Computed values

Formula & Space group & Theory & Lightness (L*) & a* coordinate in CIELAB color space & b* (CIELAB color) & C*_ab \\
\hline
Hf₃Ni₂Zn & P4/mmm & r²SCAN & 75 & 2 & 4 & 5 \\
Hf₂ZrIr₃ & Cmmm & r²SCAN & 75 & 5 & 8 & 9 \\
Sc₃Ru₂Sn & P4/mmm & r²SCAN & 76 & 3 & 3 & 4 \\
LaPtZn₄ & Pmma & r²SCAN & 79 & -4 & 2 & 5 \\
LaAu₅Zn & I4̄m2 & r²SCAN & 82 & 1 & 10 & 10 \\
rock-salt cerium arsenide & - & r2SCAN+rVV10 & 67 & 1 & 0.00 & 1 \\
ScHf2Pd3 & Imma & r²SCAN & 73 & 5 & 21 & 22 \\
HfZrNiAs & P21/m & r²SCAN & 71 & 4 & 1 & 4 \\
LaAuZn2 & Amm2 & r²SCAN & 82 & 1 & 2 & 2 \\
BaCa₃Pt & I4mm & r2SCAN+rVV10 & 80 & 0.00 & 8 & 8 \\
CrAl2 & Cmcm & r²SCAN & 77 & -2 & 5 & 6 \\
Nd₃Ni₆Si₂ & Im3̄m & r²SCAN & 83 & 4 & 13 & 14 \\
SrNi₂Rh & R3m & r²SCAN & 79 & 0.00 & 3 & 3 \\
Ce₃Ir₂B₂N₃ & I4/mmm & r²SCAN & 68 & 3 & -2 & 3 \\
ScHf₂NiCu₂Al₃ & Amm2 & r²SCAN & 77 & 1 & -1 & 2 \\
Nb₄AgAu₅ & P4/mmm & r²SCAN & 82 & 0.00 & 9 & 9 \\